Computed values

Li$_5$GaO$_4$ (space group Pbca); hybrid DFT (HSE06); computed E$_g$^dir: 5.69 eV; computed band-gap energy (incl. SOC): 5.68 eV
TiIr$_2$Ga$_2$ (space group Pmmn); DFT (r2SCAN); real permittivity ε′ at 633 nm: 6.1; absorptive part ε$_2$ of the complex permittivity for 633 nm light: 24